DFT results

Calculations on Ti3TaSn2C2 (space group P3m1, trigonal) with r2SCAN yield a resistivity–mean free path product along the worst axis of 33.8 ×10⁻¹⁶ Ω m².

Calculations on Ca3Au4Ga4 (space group Immm) with r2SCAN yield a resistivity–mean free path product along the worst axis of 26.1 ×10⁻¹⁶ Ω m².

With r2SCAN, we obtain for SrIr2Al3 (space group Cmcm, orthorhombic) a resistivity–mean free path product along the worst axis of 23.2 ×10⁻¹⁶ Ω m².

Calculations on Ba2CuSbO6 (space group I4/mmm) with r2SCAN yield a resistivity–mean free path product along the worst axis of 596 ×10⁻¹⁶ Ω m².